Computed values

* CdHgZn2S4 [Amm2]: DFT-PBEsol shear sound speed (polycrystalline) 2.096 km/s, Debye characteristic temperature from elastic data 250.5 K
* Ga4In2N4SbP [Cm]: DFT-PBEsol shear sound speed (polycrystalline) 2.794 km/s, Debye characteristic temperature from elastic data 369.7 K
* CaY3Au4Li4 [Cm]: PET-MAD-S 1.6 (machine-learned potential) shear sound speed (polycrystalline) 1.390 km/s, Debye characteristic temperature from elastic data 169.8 K
* SrOsRuO6 [P312]: DFT (LDA) shear sound speed (polycrystalline) 2.424 km/s, Debye characteristic temperature from elastic data 343.5 K
* Au4Ni3 [I4/mmm]: DFT-PBEsol shear sound speed (polycrystalline) 1.531 km/s, Debye characteristic temperature from elastic data 213.5 K
* Nb3CuRh2 [C2/m]: PET-OMat-S (machine-learned potential) shear sound speed (polycrystalline) 2.444 km/s, Debye characteristic temperature from elastic data 327.3 K
* Ta4Al3GaB4 [Cm]: MACE-MPA-0 (machine-learned potential) shear sound speed (polycrystalline) 3.325 km/s, Debye characteristic temperature from elastic data 473.7 K
* ZnAlInO4 [Imma]: DFT-PBEsol shear sound speed (polycrystalline) 3.673 km/s, Debye characteristic temperature from elastic data 547.9 K
* GaInNAs [Pmn2_1]: PET-OMAD-S (machine-learned potential) shear sound speed (polycrystalline) 2.728 km/s, Debye characteristic temperature from elastic data 341.4 K
* Ba3Mg3Sb2AsH3 [R3]: PET-MAD-S 1.6 (machine-learned potential) shear sound speed (polycrystalline) 2.298 km/s, Debye characteristic temperature from elastic data 259.4 K
* Ca6Se3S2 [C2/m]: DFT-PBEsol shear sound speed (polycrystalline) 3.177 km/s, Debye characteristic temperature from elastic data 353.8 K
* Be2Zn4Se4STe [P1]: DFT-PBEsol shear sound speed (polycrystalline) 2.571 km/s, Debye characteristic temperature from elastic data 310.6 K
* Fr2Ga2As2O [C2/m]: DFT-PBEsol shear sound speed (polycrystalline) 1.719 km/s, Debye characteristic temperature from elastic data 189.6 K
* Ba2Bi2O2Te2S [C2/m]: SevenNet-0 (machine-learned potential) shear sound speed (polycrystalline) 1.460 km/s, Debye characteristic temperature from elastic data 158.1 K
* SrAgI2Br [C2]: DFT-PBEsol shear sound speed (polycrystalline) 1.250 km/s, Debye characteristic temperature from elastic data 128.4 K
* Rh3PdPt2O6 [C2/m]: MACE-MPA-0 (machine-learned potential) shear sound speed (polycrystalline) 1.958 km/s, Debye characteristic temperature from elastic data 283.9 K